Computed values

Within r²SCAN+rVV10, a surface Pt atom (bonded to 9 Pt, and to C of the adsorbate; 0.2 Å above the adsorbate-free surface's top heavy atom; one of 2 alike) beside the adsorbed product of the step Et* → CH2=CH2* + H* (earlier: Et is adsorbed alone) on pristine platinum (111) substrate (surface coverage 0.94 nm⁻²) (remark: the program warned about the relaxation's electronic state; the product may have lower forms) is found to have a shortest Pt–Pt bond length of 2.71 Å, a length of the longest platinum–platinum bond of 2.89 Å and a Pt(surface)-C(adsorbate) bond distance of 2.09 Å.